{"compound": "bare cubic-phase TaN(100) with a distortion", "system": "tris(acetylacetonato)ruthenium adsorbed, 1.54 nm² cell", "method": "r²SCAN+rVV10", "remark": "crowded by its periodic images; the adsorbed molecule has a nearly broken bond; the ideal slab's distortion is peculiar to this cell", "shortest distance from the molecule's O to the surface's Ta [Å]": 1.90, "shortest distance from the molecule's C to the surface's Ta [Å]": 2.30, "shortest distance from the molecule's Ru to the surface's N [Å]": 2.13, "elongation of the molecule's most stretched Ru-O bond on adsorption [%]": 148, "net Bader charge of the adsorbed molecule [e]": -2.73}